First-principles data

Within rSCAN, Cs2LiRhF6 (space group Fm-3m, no. 225) is found to have a theoretical band gap of 2.32 eV.
Cs2RbCoO6 (space group Fm-3m, no. 225) was studied in DFT-r2SCAN, where its theoretical band gap equals 0.41 eV.
Gd2S3-type Y2O3 (space group Pnma) (+1.6% biaxial strain in the (001) plane) was studied in DFT-r2SCAN, where its theoretical band gap equals 3.29 eV. Experimentally, unstrained Y2O3 (Ia-3) has a band gap of 5.6 eV (approximate value).
Al2Si4S11 (space group P-1, no. 2) was studied in r²SCANh, where its theoretical band gap equals 2.87 eV.